DFT results

[vdW-DF2] Ba2Zn2Al in C2/m, (010) surface, 9.9 Å film: work function = 2.99 eV
[r2SCAN+D3(BJ)-ATM] Pt4S3Se5, substitutional N on the Se site (N(Se)) (site 4 of 5) in a sheet, doped with 20% nitrogen (remark: doubtful): work function = 5.23 eV